Computed values

Compound; Space group; Theory; Linear pressure coefficient of E_g [meV/GPa]; Calculated volume deformation potential of the band gap a_V [eV]; Calculated dE_g^dir/d ln V [eV]; B [GPa]
BaCeO3; Imma, no. 74; DFT-r2SCAN; 9.4; -1.12; -1.12; 119